DFT results

transition-state theory on rev-vdW-DF2//r2SCAN+rVV10 (no better than guessing on published processes) predicts that the initial uptake of Mo(CO)6 after the inhibitor hexafluoroacetylacetone (enol) (100 Pa; a layer with a one-molecule gap in each cell wherever it stays) on Mo(110) (clean) vs. a-SiO2 (4.1 OH nm⁻²) (precursor at 10 Pa) (remark: this method missed its lab check on sticking probabilities; first steps on ideal surfaces, not a film's selectivity; one patch of a glass that a learned potential made; the slab has a lower form; this approach missed its lab check on selectivity; uptake on Mo(110) is rough) has a log10 of the uptake rate on Mo(110) over that on SiO2 (150 °C) of 8.7, a log10 of the uptake rate on Mo(110) over that on SiO2 (250 °C) of 6.7 and a log10 of the uptake rate on Mo(110) over that on SiO2 (350 °C) of 5.5.